Computed values

Crystal & Space group & System & Functional & Remark & Result \\
\hline
coherently strained AlAs on GaAs(001) & - & mean line of the regular Ga atoms inside the GaAs in a stack & HSE06 ΔSCF & one small model of the interface & Ga 2p binding-energy shift from gaseous GaCl3, with the solid referenced to the VBM of GaAs and the gas to the vacuum level -9.66 eV \\
gas-phase silylation Ni(Me-amd)2 + Si2H6 → Ni(Me-amd)(SiH3) + SiH3N(C(CH3)(NCH3))(CH3) & - & Me-amd: N,N'-dimethylacetamidinate & transition-state theory with Eckart tunneling on PBE0-D3(BJ)//ωB97X-D3(BJ) & not checked against measurements; needs a change of spin, so may be far slower; another path, which needs no crossing of spins, may set the rate; a far lower saddle may exist; another path may be far faster & log10 k (k in cm³ molecule⁻¹ s⁻¹, 100 °C, triplet path, high-pressure limit) -20.5; log10 k (k in cm³ molecule⁻¹ s⁻¹, 200 °C, triplet path, high-pressure limit) -19.3; log10 k (k in cm³ molecule⁻¹ s⁻¹, 300 °C, triplet path, high-pressure limit) -18.4; log10 k (k in cm³ molecule⁻¹ s⁻¹, 400 °C, triplet path, high-pressure limit) -17.7 \\
bare a-Al2O3 & - & C atom (bonded to 3 H and In; one of 2 alike) of intact adsorbed InMe3, coverage = 0.90/nm2 & r2SCAN on r2SCAN+rVV10 geometries & one small patch, and a learned potential made the glass; partly dissociated, with a bond stretched by over 18%; at best metastable, as a reacted form is lower & ground-state QTAIM charge of C -0.39 e; Q_Bader of C (final state, incl. core-hole charge) -1.22 e; number of electrons gained by the adsorbate on core-hole formation from Bader analysis, which overestimates the charge transfer 0.09; peak-to-peak variation of the initial-state carbon 1s shift among like atoms 0.18 eV \\
gaseous AlMe2(OAc) & - & name: (acetato)dimethylaluminium & binary-encounter-Bethe (BEB) theory on G0W0 levels//ωB97X-D3(BJ) & this method missed its lab check & σ_max (total electron-impact ionization) 16.9 Å² \\
OsAl & Pm-3m & free-standing 0.8 nm diameter [110] nanowire, 16 atoms per repeat, as Al8Os8 & DFT (r2SCAN) & not checked against measurements; partly reconstructed from the ideal cut; magnetic here, unlike the bulk, perhaps spuriously & E − E_bulk per atom at 0 K 1.200 eV per atom; effective surface energy γ_eff at 0 K (excess energy per nominal area) 2.87 J m⁻² \\
GeAsSe & Pnna & interstitial Ag & r2SCAN+rVV10 & this charge state isn't settled & Ag–Se nearest-neighbour bond length for charge +1 2.56 Å; Ag–Se nearest-neighbour bond length for charge -1 2.54 Å \\
reaction Rh(CH2CHCHCH2)(Cp)* → Rh(CH2CHCHCH)(Cp)* + H* on Rh(111) precovered with 12.7 H per nm² & - & supercell area of 1.57 nm² & harmonic transition-state theory on rev-vdW-DF2 & this method missed its lab check on clean surfaces' barriers; an adsorbate's ring lies on the surface, and has nearly left its metal; an adsorbed state may be short-lived; may be too fast, as any rise to the separated fragments isn't counted & log10 of the forward rate constant in s⁻¹ at 200 °C 2.3; log10 of the forward rate constant in s⁻¹ at 300 °C 4.1; log10 of the forward rate constant in s⁻¹ at 400 °C 5.4 \\
the reaction Si2Cl6* → 2 SiCl3* on Si-terminated C54-TiSi2(111) precovered with 3.3 (Cp) per nm² & - & 1.82 nm² cell & RPBE//rev-vdW-DF2 & only an estimate, as no saddle converged; the clean surface's cell may differ in width; the clean surface's value is doubtful; it binds differently on the clean surface & change in transition-state energy from the clean surface, with both energies relative to the gas 0.99 eV \\
Ni substituting for W at the coincidence interface of tetragonal WSi2(110) with Ti-terminated TiN(111) & - & most stable site, solute coverage 1 atom per 0.71 nm², 4:9 coincidence cell, 0.2° rotation, TiN strained 1.2% and 0.4% & DFT (r2SCAN) & an idealized interface, with no sites tried inside the TiN & distance from the Ni solute to the nearest Si atom 2.28 Å; distance from the Ni solute to the nearest Ti atom 2.61 Å; distance from the Ni solute to the nearest W atom 2.94 Å; Bader charge of the Ni solute -0.66 e; Hirshfeld magnetic moment on the Ni solute atom 0.00 μB; Voronoi cell volume of the Ni solute 12.7 Å3 \\
SiH3* on N(CH3)2-precovered Si-terminated t-WSi2(112) (4.0 N(CH3)2 per nm²) & - & supercell area of 1.24 nm² & rev-vdW-DF2 & - & net charge of the adsorbed species by Bader analysis -0.08 e; work-function difference between the surface with and without the adsorbate 0.16 eV; highest adsorbate normal-mode frequency (harmonic approximation) 2161 cm-1 \\
CH3OH* on N(CH3)2-precovered Mo(110), 4.5 N(CH3)2 nm⁻² & - & supercell area of 1.12 nm² & RPBE//rev-vdW-DF2 & the same calculation in rev-vdW-DF2 missed its lab check on clean surfaces & adsorption energy E_ads (negative = bound) 0.21 eV \\
gaseous BF3(OH2) & - & name: aquatrifluoroboron & ωB97M-V//ωB97X-D3(BJ) & - & O 2p contribution to the orbital occupied by the extra electron in the fragmented anion 73 %; F 2p contribution to the orbital occupied by the extra electron in the fragmented anion 15 %; H 1s contribution to the orbital occupied by the extra electron in the fragmented anion 10 %; spatial extent (rms radius) of the excess-electron orbital in the fragmented anion 1.5 Å \\
Ge(111), with one H on each top Ge atom & - & etch step (*Ge)GeCl3 → *GeCl + GeCl2(g) (GeCl2 leaving; once the site has reacted with 2 HCl), 1.25 nm² cell & r2SCAN+rVV10 & this method missed its lab check on barriers & activation energy barrier 0.96 eV; overall energy barrier (largest increase from any state to a subsequent one, including desorption) 0.97 eV \\
h-boron nitride & - & (N_B + V_B) complex, at the measured lattice, charge +1, spin 1, about C2v symmetry, nucleus: N with 2 N at 1.36 to 1.39 Å, part of the defect and with the most spin, mean of 2 alike & r2SCAN on HSE06 geometries & - & ¹⁴N NQCC 4.45 MHz; spin density integrated over the atom's Voronoi cell 0.602 electrons \\
O impurity at the bcc W Σ5 (310)[001] symmetric tilt GB & - & interstitial dopant, areal concentration 3.15×10¹⁸ m⁻² & DFT (r2SCAN) & the solute changed the boundary's structure & nearest-neighbour O–W spacing (minimum) 2.00 Å; Bader charge of the O solute -1.29 e; dilation normal to the GB plane relative to the clean GB 0.17 Å \\
clean (11-20) AlN & - & reaction C3H8(g) → CH(CH3)2* + H* (dissociative adsorption; CH(CH3)2 goes to the Al atom and H to the N atom) at two bonded surface atoms (bare Al and bare N), cell area 1.07 nm² & transition-state theory on r2SCAN+rVV10 & this method missed its lab check on barriers & log_10 r for barrier crossing from the gas phase (r in s⁻¹ per unoccupied site, p = 1 Torr, T = 1100 °C) -1.3; log_10 r for barrier crossing from the gas phase (r in s⁻¹ per unoccupied site, p = 1 Torr, T = 1350 °C) -0.7; log_10 r for barrier crossing from the gas phase (r in s⁻¹ per unoccupied site, p = 1 Torr, T = 1600 °C) -0.2; log10(kf/s⁻¹) at 1100 °C starting from the adsorbed pre-reaction complex 7.1; log10(kf/s⁻¹) at 1350 °C starting from the adsorbed pre-reaction complex 7.9; log10(kf/s⁻¹) at 1600 °C starting from the adsorbed pre-reaction complex 8.5 \\
solid Fe(C9H10BN6)2 (C9H10BN6 has SMILES c1cnn([BH-](n2cccn2)n2cccn2)c1) & - & crystal of discrete molecules packed in P21/c, 4 f.u. in the primitive cell & rev-vdW-DF2 & - & mean bond length ⟨d(Fe–N)⟩ 1.944 Å; nearest C–H distance between neighboring molecules 2.73 Å; shortest intermolecular H···H distance 2.21 Å; nearest B–H distance between neighboring molecules 2.94 Å \\
pristine wurtzite ZnO(10-10) & - & surface Zn atom (bonded to 3 O, and to O of the adsorbate; level with the adsorbate-free surface's top heavy atom) beside the adsorbed product of the step MeOH → OMe* + H* (MeOH dissociates at a bond to H), coverage = 0.75/nm2 & r2SCAN+rVV10 & the product may have lower forms & shortest Zn-O bond distance 1.94 Å; max. Zn-O bond distance 2.10 Å; length of the Zn-O bond to the adsorbed species 1.95 Å \\
Hf0.5Zr0.5O2:Sr (Pca2₁, 3.12% cation-site substitution, 1.56% of O sites vacant for charge balance) & - & Zr16Hf15SrO63 SQS (one configuration), (001) film strained biaxially by +2%, collective polarization reversal with role reversal of polar and spacer layers & DFT (PBEsol) & the same calculation in r2SCAN+rVV10 missed its lab check; real films switch at far lower fields & homogeneous-switching coercive field from the path's steepest slope, forward 17.2 MV/cm; theoretical intrinsic coercivity from the steepest slope of the polarization-reversal path, backward 12.7 MV/cm \\
an adatom of W on free-standing monolayer WS2 (2H) under 4% biaxial tension & - & - & rev-vdW-DF2 & the adatom has sunk in, nearly as a split interstitial; the same atoms are lower as another defect; not checked against measurements & binding energy of the free neutral atom to the sheet (positive if bound) 3.61 eV \\
monolayer of NbOI2-type NbOClBr (Cl and Br on alternate bridges, with the metals paired across Cl) & - & undistorted form, cell fixed to the polar phase & DFT (LDA) & not checked against measurements & E − E_polar 0.47 meV per 8-atom cell \\
In_2/4H-SiC(0001) with each topmost Si atom capped by one H & - & lowest-energy structure found, unreacted with the surface & r2SCAN+rVV10 & this method missed its lab check & energy released per atom when isolated adatoms aggregate into the cluster (positive if exothermic) 0.62 eV; energy to remove one atom from the cluster as an isolated adatom 1.23 eV; Eb = (E_slab + n E_atom − E_cluster/slab)/n 0.97 eV \\
Zr (zirconium) & No. 194 & Mn substituting for Zr at the I2 intrinsic stacking fault on (0001) & DFT (r2SCAN) & - & magnetic moment of Mn at the site nearest the fault plane 4.02 μB; local magnetic moment on Mn in the bulk-like region away from the fault 4.04 μB \\
Si–Si bond cleavage in the SiGe cluster model SiF3-Si(SiH3)2GeH3 by HF2⁻ in aqueous solution & - & associative pathway, 3 additional explicit waters, etchant concentration 1 mol/L & ωB97M-V/SMD//B3LYP-D4 & this method missed its lab check & gas-phase electronic contribution to ΔG‡ at 25 °C 62.1 kJ/mol; continuum solvation contribution to ΔG‡ at 25 °C -43.9 kJ/mol; ZPE contribution to ΔG‡ at 25 °C 3.0 kJ/mol; thermal enthalpy term in the activation free energy at 25 °C -5.8 kJ/mol; entropy term (-TΔS) of the free energy barrier at 25 °C 12.6 kJ/mol \\
V_O + H near the interface of a-La2O3 on a-SiO2 & - & 0.5 angstroms inside the La2O3 (amorphous) from interface 1 & hybrid DFT (HSE06) & one site in one model; a metastable level; the passivant doesn't stay bonded at the defect; a nearby site is lower; a lower state of another sort isn't counted; includes a wider rearrangement of the stack; an unsure charge correction; this method missed its lab check & +3/+2 trap level above the valence band edge of amorphous La2O3 1.67 eV \\
gas-phase dissociation LaH(iPr)2 → La(iPr)2 + H & - & - & ωB97M-V//ωB97X-D3(BJ) & not checked against measurements & dissociation energy at 0 K 3.09 eV \\
single Y adatom on clean tetragonal W2N(001) (β-Mo2N structure) & - & - & transition-state theory on r2SCAN+rVV10 with rev-vdW-DF2's prefactor & this method missed its lab check on barriers; the slab's magnetism may be an artefact; the surface is metastable, as it has a lower form & hopping rate per path in the easiest direction at 25 °C 0.00012 s⁻¹; hopping rate per path in the easiest direction at 100 °C 0.21 s⁻¹; hopping rate per path in the easiest direction at 250 °C 1100 s⁻¹; hopping rate per path in the easiest direction at 400 °C 120000 s⁻¹ \\
polar orthorhombic (Pca21) Hf0.5Zr0.5O2 with Al on 6.25% of the cation sites and P on 6.25% of the cation sites & - & stress-free, one quasi-random Hf14Zr14Al2P2O64 cell & hybrid DFT (HSE06) & not checked against measurements & a 5.280 Å; cell length b 5.019 Å; lattice constant c 5.085 Å \\
homogeneous gas reaction in which MoO2I2 and BCl3 swap ligands to yield MoO2ClI and BCl2I & - & - & ωB97X-D3(BJ) & - & S(TS) − ΣS(isolated starting reactants) at 298 K and 1 bar for step 2 of 2 on the singlet path -167.2 J/(mol K); ΔE_ZPE (separated reactants → transition state of singlet step 2 of 2) -0.1 kJ/mol \\
amorphous TiO2 & - & reaction Ti-O + CH3OH → Ti-OCH3 + H-O of one molecule with one Ti-O bond, at one 1.96 Å bond picked as typical, with the attacked Ti bonded to 6 O, and the leaving O to 3 Ti at angles of 99° and 102° to the bond & transition-state theory on r2SCAN+rVV10 & not checked against measurements; a learned potential made the glass; other bonds change too; includes the molecule's move from another atom, where it may react more easily; rough, as the saddle's unstable mode wasn't resolved; the attacked bond doesn't fully break; no tunnelling or back reaction & base-10 logarithm of the ZPE-inclusive rate prefactor in s⁻¹ at 25 °C 12.8; base-10 logarithm of the ZPE-inclusive rate prefactor in s⁻¹ at 400 °C 12.4; base-10 logarithm of the ZPE-inclusive rate prefactor in s⁻¹ at 900 °C 12.3 \\
the gas-phase reaction TiCl3(OtBu) → TiCl3(OH) + Me2C=CH2 & - & - & transition-state theory on PBE0-D3(BJ) & not checked against measurements & log10 of the high-pressure-limit unimolecular rate constant k∞ in s⁻¹ at 300 °C -1.0; log10 of the high-pressure-limit unimolecular rate constant k∞ in s⁻¹ at 400 °C 1.3 \\
a-InGaZnO (In:Ga:Zn = 1:4:1) & - & Ga atom (bonded to 4 O; to 5 O without the defect; 2.30 Å from the defect) at an O vacancy with one H 3.1 Å away (charge -1; as H on metal; the missing O was bonded to 3 Ga; the metals nearest to the vacant site are Ga at 1.6 Å, Ga at 2.3 Å, Ga at 2.6 Å, Ga at 3.0 Å and Zn at 3.2 Å) & LAK on r2SCAN geometries & such values missed their lab check; a learned potential made the glass; it may ionize in a larger cell; metals trap two of the electrons, and in HSE06 such forms are almost never as stable as charge +1; includes a lasting rearrangement of the glass & NQCC C_Q for Ga-71 -12.0 MHz \\